Compound & Case & Method & Remark & Result \\
\hline
gaseous Hf(NMe2)(OH)3 & name: (dimethylamido)trihydroxohafnium & B2GP-PLYP-D3(BJ)//ωB97X-D3(BJ) & not checked against measurements & vertical IE 8.01 eV; adiabatic IE 7.44 eV \\
gaseous GaCl2(NSi2H6) & name: dichloro(disilylamido)gallium & r2SCAN-D4//ωB97X-D3(BJ) & this method's mean absolute error is over its lab check's limit & vertical IE 9.63 eV \\
gaseous YH(NHMe)2 & name: hydridobis(methylamido)yttrium & B2GP-PLYP-D3(BJ)//ωB97X-D3(BJ) & not checked against measurements & vertical IE 8.31 eV; adiabatic IE 7.65 eV; electron affinity (adiabatic) 0.40 eV; vertical electron detachment energy of the anion 0.67 eV \\
gaseous Rh(EtCp)(C2H4)2 & name: (ethylcyclopentadienyl)bis(ethylene)rhodium & B2GP-PLYP-D3(BJ)//ωB97X-D3(BJ) & not checked against measurements & vertical IE 7.21 eV; adiabatic IE 6.85 eV \\